Calculated properties

EAM (force field) gives Fe2Ni5Pt (Pmm2) (+1% uniaxial strain along [001]) a mean atomic volume of 11.3 Å³ per atom.